Simulation summary

Within RPBE, diffusion of cobalt atoms along the Σ9 coincidence-site-lattice symmetric tilt boundary (114)[1-10] in fcc copper (remark: the same calculation in r2SCAN missed its lab check) is found to have a segregation energy from the energetically most favorable site in bulk copper (negative if exothermic) of 0.01 eV.